Task: estimate the derived from r2SCAN, and from the RPA on the lowest face (on RPBE's orbitals, with r2SCAN's relaxation) result for AuNiZr [I4mm].
Answer: Gb/γ_s with b the interatomic spacing and γ_s from the RPA 8.0